{"formula": "bare, unpassivated amorphous InGaZnO4", "case": "O atom (bonded to Ru, and to In of the surface) of intact adsorbed RuO4, surface coverage 0.86 nm⁻²", "xc": "r²SCAN ΔSCF on r²SCAN+rVV10 geometries", "remark": "its lab check passed, but had no case like this; one small patch, and a learned potential made the glass; less sure, as electrons probably drifted into a level that the hole pulls down", "BE(O 1s) relative to E_vac of the surface prior to adsorption (single-line experimental calibration) [eV]": 536.36, "O 1s chemical shift referenced to the substrate's own O 1s line [eV]": 0.32, "O 1s core-level shift from the substrate line (final-state part only) [eV]": -1.12}
{"formula": "hydroxylated monoclinic HfO2(-111), with 2.3 terminal OH and 2.3 bridging OH per nm²", "case": "C atom (bonded to O, and to Hf of the surface) of intact adsorbed CO, coverage 0.76 per nm²", "xc": "r²SCAN on r²SCAN+rVV10 geometries", "initial-state Bader charge of C (no core hole) [e]": 1.13}
{"formula": "Si", "case": "interstitial B (B_i), charge -1, atom: Si with 1 B at 1.94 Å and 3 Si at 2.30 to 2.57 Å, part of the defect", "xc": "PBEsol ΔSCF on r²SCAN geometries", "remark": "such values missed their lab check; one k-point can split like atoms by about 0.3 eV; the frozen core may make Si's shifts 10 to 20% too large; less sure, as charge may have moved towards the hole", "Si 2p core-level shift (CLS) referenced to the ideal bulk crystal [eV]": -0.45}
{"formula": "a Si dangling bond (backed by one Ge, one O and one Si) near the interface of HfO2/SiO2 on Si0.75Ge0.25(001) strained to Si", "case": "0.6 Å into the Si0.75Ge0.25 from interface 1, the upper (001) face of Si0.75Ge0.25 against SiO2, total charge 0, reaction: Si• + HF → Si-F + H", "xc": "RPBE + transition-state theory with a kT/h prefactor", "remark": "one path at one site in one model; the released atom ends up bonded, not free; the reactants have a lower arrangement; not checked against measurements", "lg(kf/s⁻¹), ZPE-corrected, at 125 °C": 4.0, "lg(kf/s⁻¹), ZPE-corrected, at 400 °C": 7.9}
{"formula": "bare CoSi2(111), ending in a Si-Co-Si trilayer", "case": "O atom (in CO; bonded to C) of reacted W(CO)6 (split into C5O5W (on Co and Si) and CO (on Co)), coverage 0.91 per nm²", "xc": "r²SCAN ΔSCF on r²SCAN+rVV10 geometries", "remark": "its lab check passed, but had no case like this; other products may be lower", "O 1s XPS peak position on a Fermi-referenced binding-energy scale calibrated with one measured line [eV]": 531.94}
{"formula": "Ru", "sg": "P63/mmc", "case": "free-standing 0.64 nm thick (0001) film, 3 atomic layers, 300 K, current along [1-100]", "xc": "DFT (r2SCAN)", "remark": "not checked against measurements", "ballistic conductance per unit width at E − EF = -0.2 eV [G₀/nm]": 11.2, "ballistic conductance per unit width at E − EF = -0.1 eV [G₀/nm]": 12.0, "ballistic conductance per unit width at E − EF = +0.1 eV [G₀/nm]": 13.4, "ballistic conductance per unit width at E − EF = +0.2 eV [G₀/nm]": 13.8}
{"formula": "gaseous Mo(OAc)2", "case": "name: bis(acetato)molybdenum", "xc": "binary-encounter-Bethe (BEB) theory on Hartree-Fock orbitals with an ωB97M-V threshold", "remark": "not checked against measurements; Hartree-Fock's electronic state may differ from DFT's", "σ_ion (total, electron impact, 8 eV) [Å²]": 0.00305, "σ_ion (total, electron impact, 10 eV) [Å²]": 0.189, "σ_ion (total, electron impact, 12 eV) [Å²]": 0.552, "σ_ion (total, electron impact, 15 eV) [Å²]": 1.68, "σ_ion (total, electron impact, 20 eV) [Å²]": 4.90, "σ_ion (total, electron impact, 30 eV) [Å²]": 10.6}
{"formula": "amorphous indium gallium zinc oxide with an atomic ratio of In:Ga:Zn = 5:1:6", "case": "O atom (bonded to 2 In and 2 Zn; 3.37 Å from the defect) at an O vacancy (charge 0; the missing O was bonded to 1 In and 3 Zn; nearest metals In at 1.5 Å, Zn at 1.8 Å, Zn at 1.9 Å, Zn at 2.6 Å and Zn at 3.0 Å)", "xc": "HSE06 on r²SCAN geometries", "remark": "such values missed their lab check; a learned potential made the glass", "¹⁷O C_Q [MHz]": 2.83}
{"formula": "mixed-dimer (2×4) reconstruction of otherwise bare InP(001)", "case": "reaction CH3* + H* → CH4(g) (recombinative desorption) at the two atoms of one dimer (In-CH3 and P-H), 2.77 nm² surface cell", "xc": "transition-state theory on r²SCAN+rVV10", "remark": "this method missed its lab check on barriers", "log10[k(400 °C)/s⁻¹]": 1.6, "log10[k(550 °C)/s⁻¹]": 3.7, "log10[k(700 °C)/s⁻¹]": 5.1}
{"formula": "beta-Si3N4", "case": "substitutional C on the Si site (CSi), charge +1, spin 1/2, about Cs symmetry, nucleus: Si with 4 N at 1.73 to 1.75 Å, 3.35 Å from the atom with the most spin, mean of 2 alike", "xc": "hybrid DFT (HSE06)", "spin-up minus spin-down electron count in the atom's Voronoi cell [electrons]": 0.000, "Nd↑ − Nd↓ in the atom's PAW sphere [electrons]": 0.001}
{"formula": "Σ25 (534)[11-2] symmetric tilt grain boundary in bcc Nb", "xc": "r²SCAN + Landauer transport", "remark": "this method missed its lab check; may depend on the cell's size; the boundary changed form in its last relaxation; may not be converged", "specific resistance (resistance × area) [fΩ m²]": 0.596, "average electron reflection coefficient [%]": 52.8, "area-normalised Landauer conductance, G/A [×10¹⁵ S/m²]": 0.8847}
{"formula": "corundum (Al2O3)", "case": "substitutional Sn on the Al site (SnAl), charge 0, spin 1/2, about C3 symmetry, nucleus: O with 3 Al at 1.85 to 1.97 Å and 1 Sn at 2.21 Å, 2.21 Å from the atom with the most spin, mean of 3 alike", "xc": "r²SCAN on HSE06 geometries", "remark": "this charge is never the stable one", "electric quadrupole interaction constant eQV_zz/h of O-17 [MHz]": 2.13, "spin-up minus spin-down electron count in the atom's Voronoi cell [electrons]": 0.033}
{"formula": "reaction tmm* → CH2CCH2* + CH2* on Cu(111)", "case": "tmm: trimethylenemethane", "xc": "optB88-vdW//rev-vdW-DF2", "remark": "not checked against measurements", "reaction energy at infinite separation of the adsorbed species [eV]": 1.94}
{"formula": "gaseous tetrakis(tert-butoxo)hafnium (Hf(OtBu)4)", "case": "C atom (bonded to 3 H and C; one of 12 alike), isolated, in vacuum", "xc": "HSE06 ΔSCF on r²SCAN+rVV10 geometries", "remark": "its lab check passed, but lacked some of these elements", "C 1s binding energy (referenced to the vacuum level, calibrated to one measured line) [eV]": 290.05, "shift in C 1s core ionisation energy relative to carbon attached to 4 H in CH4 gas [eV]": -0.79}
{"formula": "clean C54-TiSi2(001)", "case": "reaction Mo(CO)6 → Mo(CO)5* + CO* (with further changes of bonds), 1.57 nm² supercell", "xc": "rev-vdW-DF2//r²SCAN+rVV10", "remark": "not checked against measurements; other bonds change too; the slab has a lower form", "reaction energy with the products still adsorbed, referenced to the separated reactants [eV]": -3.23}
{"formula": "uncovered (110) face of tungsten", "case": "O atom (in C8H10O2Ru; bonded to C, and to 2 W of the surface) of the adsorbed product of the step Ru(dmbd)(CO)3 → Ru(dmbd)(CO)2* + CO* (dmbd = 2,3-dimethylbutadiene), surface coverage 0.88 nm⁻²", "xc": "RPBE ΔSCF on r²SCAN+rVV10 geometries", "remark": "not checked against measurements; the product may have lower forms", "shift in oxygen 1s binding energy, after addition of the substrate's work function before adsorption, from that of oxygen bonded to carbon in Ru(dmbd)(CO)3 vapour [eV]": -2.82}
{"formula": "amorphous indium gallium zinc oxide with an atomic ratio of In:Ga:Zn = 1:1:2", "case": "O atom (bonded to 2 Ga and 1 Zn; 3.36 Å from the defect) at interstitial H (charge -1; as H on metal; nearest metals Zn at 1.7 Å, Zn at 1.7 Å, Ga at 2.5 Å, Zn at 3.0 Å and Ga at 3.2 Å)", "xc": "DFT (r2SCAN)", "remark": "such values missed their lab check; a learned potential made the glass; usually not the lowest form at this charge", "¹⁷O C_Q [MHz]": -4.79, "η (EFG)": 0.55}
{"formula": "interstitial H in a stack of amorphous HfO2 between W(110) electrodes with 6.2 more O per nm²", "case": "7.9 Å from the electrode's outer plane at interface 1, in the amorphous HfO2, 8.8×10¹³ per cm²", "xc": "hybrid DFT (HSE06)", "remark": "one site in one model; includes a wider rearrangement of the stack; only one void was searched; not checked against measurements", "E_form (EF = electrode Fermi level, μ referenced to molecular H2) [eV]": -0.66}
{"formula": "oxidation of the Si–Ge bond in Si(OSiH3)(GeH3)2-GeH3 (a cluster model of native-oxide-covered SiGe) by aqueous peracetic acid", "case": "+3 explicit H2O, 1 M etchant, 1-step oxidation", "xc": "PBE0-D3(BJ)/SMD//B3LYP-D4", "remark": "this method missed its lab check", "free energy of the pre-reaction complex with respect to the isolated reactants at 25 °C [kJ mol⁻¹]": 24.0, "Gibbs energy of the transition state relative to the separated reactants (Si-O forms, Ge-O forms, Si-Ge breaks, O-O breaks and H transfer, 25 °C) [kJ/mol]": 89.9, "relative free energy of the product complex (PC) at 25 °C, with the sum of the isolated reactants set to zero [kJ mol⁻¹]": -407.5}
{"formula": "amorphous oxide of In and Ga in the atomic ratio 1:1", "case": "O atom (bonded to 1 In and 2 Ga; 3.88 Å from the defect) at interstitial H (charge +1; as a hydroxyl; nearest metals Ga at 2.4 Å, In at 2.7 Å, Ga at 2.8 Å, In at 2.9 Å and In at 3.1 Å)", "xc": "DFT (r2SCAN)", "remark": "not checked against measurements; a learned potential made the glass; includes a lasting rearrangement of the glass; without the cell's charged background, about 0.2 eV higher per unit of positive charge; with the core hole its sign may differ", "ΔEB(O 1s, initial state) with respect to the pristine-film O average [eV]": 0.40, "O 1s BE shift (initial state only, same atom, defective minus pristine) [eV]": 0.07}
{"formula": "clean TiN(100)", "case": "WCl5 adsorbed on a full inhibitor layer of acetylacetone (enol) (bound by Hacac → C5H7O2* + ½ H2; 3.4 per nm²), less one molecule per cell,, 1.78 nm² supercell", "xc": "r²SCAN+rVV10", "closest approach of the molecule's Cl to any surface Ti atom [angstrom]": 2.41, "precursor W height relative to the top of the undisturbed layer (highest heavy atom) [angstrom]": -1.9, "net molecular charge in the adsorbed state (Bader partitioning) [e]": -1.30}
{"formula": "clean RuAl(110)", "case": "F atom (bonded to C, and to Ru of the surface) of intact adsorbed CF3, surface coverage 1.00 nm⁻²", "xc": "RPBE ΔSCF on r²SCAN+rVV10 geometries", "remark": "its lab check passed, but had no case like this; at best metastable, as a reacted form is lower", "F 1s XPS peak position on a Fermi-referenced binding-energy scale calibrated with one measured line [eV]": 685.41}
{"formula": "SiO2(101) (α-cristobalite, 4.9 Si–CH3 nm⁻²)", "case": "C atom (in C4F6; bonded to 2 C and F) of reacted hexafluorobutadiene (turned into C5H3F6 (with CH3 from the slab, on Si)), surface coverage 0.61 nm⁻²", "xc": "PBEsol ΔSCF on r²SCAN+rVV10 geometries", "remark": "not checked against measurements; other products may be lower", "core-level C 1s binding-energy shift (relative to C bonded to 2 C and F in gaseous C4F6) [eV]": -1.58}
{"formula": "gas-phase silyl group transfer between AlCl3 and Si2H6 producing Al(SiH3)Cl2 and SiH3Cl", "xc": "ωB97X-D3(BJ)", "entropy of reaction at 298 K and 1 bar [J/(mol K)]": 22.8, "zero-point energy difference (products minus reactants) [kJ mol⁻¹]": 0.8}